Formula  Space group  Method  Calculated band gap by G0W0 [eV]  expt.
WO3  Pnma  G0W0 from r2SCAN  2.80  WO3 (P21/c): band gap = 2.7 eV (n-type)
La2O2(CO3)  C2/c  G0W0 from r2SCAN  6.49  -